Calculated properties

optB88-vdW//r2SCAN+rVV10 predicts that the reaction O-H* + MoF6 → O-MoF5* + HF on amorphous SiO₂ with a methylated surface, used as a model of SiOCH, having 2.8 Si-CH₃ and 1.4 OH per square nanometer (1.45 nm² cell) (remark: r2SCAN+rVV10 missed its lab check on barriers; one patch of a glass that a learned potential made; the slab may have a lower form) has a transition-state energy relative to the adsorbed state of 0.98 eV and an apparent barrier (transition state vs. separated reactants) of 0.35 eV.